Calculated properties

LDA gives AuCuRb2C4 (Pmmm) (at 0.5 GPa) (remark: doubtful: it relaxed to a cell whose proportions differ from the given one's by over 8%) a cell volume per atom of 22.7 A^3/atom. LDA gives Cu3AsSe4 (P-43m) a cell volume per atom of 20.7 A^3/atom.